MACE-MPA-0 (machine-learned potential) predicts that NaSr2AcSe4 in P2/m has a Debye temperature from elastic constants of 235.7 K.
PET-MAD-S 1.6 (machine-learned potential) predicts that BaHgBiH in P4/nmm has an average volume per atom of 25.9 Å³/atom.